Simulation summary

GGA-PBEsol gives NiMn [P4/mmm] (on the lattice of NiPt) a DOS within ~0.2 eV of EF of 0.722 states/eV per atom, a mean Fermi velocity ⟨vF⟩ of 3.974 10⁵ m/s, a spin polarisation of the electronic states near the Fermi level of -21.08 %, a largest local magnetic moment (spin contribution) of 3.500 Bohr magnetons, a ħω_p (directional average) of 5.637 eV and a basal-plane Drude plasma energy ħω_p of 5.234 eV.

GGA-PBEsol gives ordered Sc0.8Ga0.2N [R3m, No. 160] a calculated min. direct gap of 2.507 eV.

LDA gives fluorite-type CoSi2 [Fm-3m, No. 225] (-4.5% biaxial strain in the (001) plane, other dimensions held) a DOS within ~0.2 eV of EF of 0.300 states/eV per atom, a mean Fermi velocity ⟨vF⟩ of 8.109 10⁵ m/s, a strain energy of 78.09 meV atom⁻¹ and an average in-plane stress (tensile positive) of -25.14 GPa.

r²SCAN predicts that VTaNbC3 [P-3m1, No. 164] (P-3m1 order with 33% unlike pairs) has a cell volume per atom of 10 Å^3/atom.

HSE gives LaAs2FeO6 [R3m, No. 160] a largest local magnetic moment (spin contribution) of 4.207 Bohr magnetons.

GGA-PBEsol predicts that WCo3PtNi3 [P-4m2, No. 115] has a DOS within ~0.2 eV of EF of 1.079 states/eV per atom, a spin polarisation of the electronic states near the Fermi level of -42.95 % and a largest local magnetic moment (spin contribution) of 0.913 Bohr magnetons.

GGA-PBEsol predicts that 4H-SiC [P6_3mc, No. 186] (started as P63mc (form 1)) has a cell parameter a of 3.078 Å, a length of lattice vector c of 10.08 Å, a crystal density of 3.221 g/cc, a mean nearest-neighbor separation of 1.885 Å and a d_min(Si–any atom) of 1.883 Å. Experimentally, SiC (P63mc) has a = 3.081, c = 10.085 Å (4H) and a density of 3.22 g/cm³ (4H, 298 K, from lattice parameters).

PET-OMat-S (machine-learned potential) gives Ge2SiN4 [Cc, No. 9] a cell volume per atom of 11 Å^3/atom.